Computed values

r²SCAN+D4 predicts that a (0001)-oriented 1T-VS₂ surface has a work function of 5.74 eV.
DFT (PBEsol) predicts that a (001)-oriented Ni₄Ga₃Sn₂ surface (I4/mmm, #139) (no spin) has a work function of 4.57 eV.
DFT (PBEsol) gives the (201) surface of NaTi2Ta2N5 (C2/m) a work function of 2.33 eV.
r2SCAN meta-GGA predicts that a (411)-oriented Pt₈Al surface (I4/mmm, #139) has a work function of 5.38 eV.
r2SCAN meta-GGA gives a (11-22)-oriented Sr₂Th₃CSb₃ surface (P6₃/mcm, #193) a work function of 2.78 eV.
r2SCAN meta-GGA gives a (0001)-oriented Ni₂Pt₂As₅ surface (P-6m2, #187) (no spin) a work function of 4.93 eV.
r²SCAN+rVV10 gives a (221)-oriented NiIn₄ surface (Cmce, #64) (no spin) a work function of 4.16 eV.
r2SCAN meta-GGA gives a (11-1)-oriented AgCu₂O₄ surface (P2₁/c, #14) a work function of 6.24 eV.
r2SCAN meta-GGA predicts that a (112)-oriented NbPtAl surface (Cmcm, #63) has a work function of 4.26 eV.
r2SCAN meta-GGA predicts that the (211) surface of B2 MnNi (Pm-3m) has a work function of 4.23 eV.
r2SCAN meta-GGA predicts that a (212)-oriented TiAuGa₂ surface (P4/mmm, #123) has a work function of 4.38 eV.
r²SCAN+rVV10 predicts that a (110)-oriented Cu₃Au₂ surface (I4/mmm, #139) has a work function of 5.01 eV.
r²SCAN+rVV10 gives a (0001)-oriented Zn₂GeTe₄ surface (P-3m1, #164) a work function of 6.01 eV.
r2SCAN meta-GGA predicts that a (101)-oriented RhMo₂O₆ surface (P4₂/mnm, #136) has a work function of 6.19 eV.
r2SCAN meta-GGA predicts that the (101) surface of TiCoB3 (Cmcm) (no spin) has a work function of 4.54 eV.
r2SCAN meta-GGA predicts that the (001) surface of BaMgIn (P4/nmm) has a work function of 2.04 eV.
r2SCAN meta-GGA predicts that a (211)-oriented TiW₃ surface (Fm-3m, #225) has a work function of 4.08 eV.
r2SCAN meta-GGA gives a (310)-oriented Cu₁₂Si surface (Im-3, #204) a work function of 4.76 eV.
r2SCAN meta-GGA gives a (314)-oriented Ta₂WRe₄Al surface (I4/mmm, #139) a work function of 4.38 eV.
r2SCAN meta-GGA gives a (101)-oriented CaGa₄ surface (I4/mmm, #139) a work function of 3.28 eV.
r2SCAN meta-GGA predicts that the (0001) surface of RbY2Sc2Hf2B10O2 (P-6m2) has a work function of 2.58 eV.
r2SCAN meta-GGA gives a (120)-oriented Ti₄Os₅Ge surface (P4/m, #83) a work function of 4.42 eV.
r²SCAN+rVV10 predicts that a (021)-oriented ε-Cu₃Sn surface (Pmmn, #59) has a work function of 4.53 eV.
r2SCAN meta-GGA gives a (201)-oriented BaPtSi surface (P2₁3, #198) a work function of 3.10 eV.
r2SCAN meta-GGA gives a (11-23)-oriented Ir₂Si surface (R-3m, #166) a work function of 5.05 eV.
r2SCAN meta-GGA gives a (001)-oriented Sc₃PdCu surface (P4/nmm, #129) a work function of 3.54 eV.
r2SCAN meta-GGA gives the (010) surface of SrRh (Cmcm) a work function of 2.41 eV.
r2SCAN meta-GGA predicts that a (0001)-oriented SrLaCu₄ surface (P6/mmm, #191) has a work function of 2.44 eV.
r2SCAN meta-GGA predicts that a (210)-oriented PtAlSi surface (Cmce, #64) has a work function of 4.84 eV.
r²SCAN+rVV10 predicts that a (100)-oriented NbMoTe₃I surface (C2/m, #12) has a work function of 4.82 eV.
r2SCAN meta-GGA predicts that a (010)-oriented SrRhSn₄ surface (Cmcm, #63) has a work function of 4.17 eV.
r2SCAN meta-GGA predicts that the (01-18) surface of KLaTh2Te4 (R-3m) has a work function of 2.72 eV.